Calculated properties

| formula | symmetry | theory | mean N–neighbor distance (6 nearest neighbors) [angstrom] | mean C–neighbor distance (6 nearest neighbors) [angstrom] |
|---|---|---|---|---|
| Hf6Al2CN | C2/m, #12 | DFT (PBEsol) | 2.240 | 2.252 |